We ran DFT (r2SCAN) on an O atom (neighbours Zn at 1.98 Å (which has 4 O), Zn at 1.98 Å (4 O), In at 2.05 Å (4 O); 2.66 Å from the defect) at interstitial H (charge -1; as H on metal; nearest metals Ga at 1.6 Å, In at 2.3 Å, Zn at 2.7 Å, Ga at 3.0 Å and Ga at 3.0 Å) in low-density a-InGaZnO₄ (ρ = 4.75 g/cm³) (remark: such values missed their lab check; a learned potential made the glass; usually not the lowest form at this charge; includes a lasting rearrangement of the glass) and found that its oxygen-17 quadrupolar coupling C_Q is 4.06 MHz and its electric-field-gradient (EFG) asymmetry η is 0.55.

We ran r2SCAN+rVV10 on (Mg, Hf)-codoped w-AlN with Mg on 8.33% and Hf on 8.33% of cation sites ((0001) film, -3% biaxial strain, one Al₄₀Mg₄Hf₄N₄₈ SQS) (remark: not checked against measurements) and found that its static k value perpendicular to the c-axis at fixed strain is 8.01 and its static dielectric constant along c at fixed strain is 9.95.

We ran PBE0-D3(BJ)/SMD//B3LYP-D4 with 12 explicit outer waters on the replacement of H₂O by F⁻ in aqueous [InF₅(H₂O)]²⁻ to form [InF₆]³⁻ (remark: the same calculation in ωB97M-V/SMD missed its lab check; the method's mean absolute error on like measurements is 2.2 log units) and found that its log stability constant (log₁₀ K) at 25 °C is -2.6.

We ran PBEsol on HSE06 geometries on a N interstitial (Nᵢ) in hexagonal GaN (charge +1, spin 1, about Cs symmetry, nucleus: Ga with 4 N at 1.92 to 1.95 Å, 4.56 Å from the atom with the most spin, mean of 2 alike) and found that its CQ(⁶⁹Ga) is -6.86 MHz and its net spin within the atom's Voronoi cell is 0.004 electrons.

When gaseous Sn(CH3)4 is calculated with ωB97X-D3(BJ), the dipole moment μ is 0.00 D.

When a Zn atom (neighbours O at 1.90, 1.94 and 2.04 Å; nearest metal Ga at 2.87 Å; 1.99 Å from the defect) at an O vacancy (charge +1; the missing O was bonded to 1 In, 1 Ga and 2 Zn; nearest metals Ga at 1.8 Å, Zn at 2.0 Å, In at 2.5 Å, Zn at 2.6 Å and Ga at 3.2 Å) in amorphous In-Ga-Zn oxide (In:Ga:Zn = 1:1:4) is calculated with DFT (r2SCAN) (remark: a learned potential made the glass; this form is never the stable one in HSE06), the local s spin magnetization inside the PAW sphere is 0.014 electrons, the p component of the local spin magnetization in the PAW sphere is 0.030 electrons and the spin-up minus spin-down d occupation in the atom's PAW sphere is 0.017 electrons.

We ran rev-vdW-DF2 on the reaction Sc(Cp)* + H* → Sc* + CpH* on Sc/Si-terminated ScSi(010) (axes c < a < b) (remark: this method puts whole depositions too far uphill; the program warned about an electronic state) and found that its ΔE_rxn (species adsorbed separately) is 1.80 eV.

We ran rev-vdW-DF2 on Ir(211) with adsorbed CHCHCCH (remark: this method missed its lab check) and found that its formation energy w.r.t. CH₄(g) + H₂(g) is 3.21 eV.

When the gas-phase ligand exchange Pt(CH3)2(cod) + AlH3 → PtH(CH3)(cod) + AlH2(CH3) (cod: 1,5-cyclooctadiene) is calculated with r2SCAN-D4 on a saddle from the learned potential OrbMol-v2 (remark: not checked against measurements; DFT didn't confirm this saddle), the Eel(TS) − Eel(separated reactants) for singlet step 2 of 2 is -90.2 kJ mol⁻¹.

When wurtzite Al₀.₆₇Sc₀.₃₃N with substitutional Si (2.08% of cations) and substitutional C (2.08% of anions) (unstressed, disorder represented by a single Al₃₁Sc₁₆SiCN₄₇ quasirandom cell) is calculated with r2SCAN+rVV10 (remark: this method missed its lab check), the in-plane optical dielectric constant (perpendicular to c) is 5.04 and the high-frequency dielectric constant parallel to the c axis is 5.30.

When Cl₂ on unpassivated MgO(100) (coverage 0.71 × 10¹⁴ cm⁻², molecular state) is calculated with RPBE-D3//r2SCAN+rVV10 (remark: not checked against measurements), the adsorption energy (negative if bound) is -0.67 eV.

We ran DD-PBE0 on fluorine substituting for oxygen in amorphous indium gallium zinc oxide (In:Ga:Zn = 4:1:1) (mean over sites, EF = Ec, versus ½F₂ and ½O₂) (remark: a learned potential made the glass; not checked against measurements; some sites trap no further electrons) and found that its formation energy in charge state +1 is -1.01 eV.

We ran r2SCAN+rVV10 on the reaction WF6 → WF6* (between the inhibitors) at a full inhibitor layer of aniline (bound by aniline → C6H6N* + ½ H2; 4.5 per nm²), less one molecule per cell, on clean TiN(100) (in-plane cell area 1.78 nm²) (remark: not checked against measurements) and found that its ΔE, separated reactants → adsorbed products is -2.60 eV.

When the gas-phase dissociative ionization e⁻ + La(OMe)3 → La(OMe)2⁺ + OCH3 + 2 e⁻ is calculated with ωB97M-V//ωB97X-D3(BJ) (remark: not checked against measurements), the thermochemical threshold Eth(0 K) is 9.37 eV.

We ran RPBE//r2SCAN+rVV10 on the reaction Sn* + 2 BCl3(g) → [2 B in Sn's place, with 2 Cl adsorbed]* + SnCl4(g) at a top Sn atom (originally bonded to 5 O) on clean SnO₂(110) (rutile) (1.29 nm² slab cell) (remark: not checked against measurements; sensitive to the slab's thickness) and found that its conversion energy ΔE_conv is -2.99 eV.

We ran DFT (r2SCAN) on BaO₃Ti (No. 99) (tetragonal perovskite structure, in tension along [110], other stresses relaxed) (remark: in r2SCAN the structure is unstable, or nearly so, even before it's strained) and found that its minimum Ba–O distance at maximum stress among atoms that are neighbors in the unstrained crystal is 2.86 Å, its longest Ba-O distance at maximum stress among pairs that are neighbours in the undeformed lattice is 4.00 Å, its minimum Ti–O distance at maximum stress among atoms that are neighbors in the unstrained crystal is 1.87 Å and its longest Ti-O distance at maximum stress among pairs that are neighbours in the undeformed lattice is 2.46 Å.